First-principles data

Br<sub>2</sub>ClK<sub>3</sub> (P3m1), P3m1 order with 31% unlike pairs / rSCAN (remark: doubtful: it includes the strain energy of another functional's geometry) / relative energy taking the P-6m2 atomic ordering with 38% unlike-species pairs as zero 0.703 meV/atom
BrCl<sub>2</sub>K<sub>3</sub> (P3m1) / PBE / relative energy taking the P-6m2 atomic ordering with 38% unlike-species pairs as zero -1.579 meV/atom